{"compound": "CdZn7S6Se2", "space_group": "P1", "system": "Te substituting for Se (next to 4 Zn), 1 in 4", "method": "MS0", "remark": "doubtful: it includes the strain energy of another functional's geometry", "substitution energy [eV]": 0.84}
{"compound": "Ba2NiZn", "space_group": "R3m", "system": "(11-20) surface plane, t_film = 4.3 Å", "method": "r²SCAN+rVV10", "density of states within about 0.2 eV of the Fermi level [states/eV per atom]": 0.502}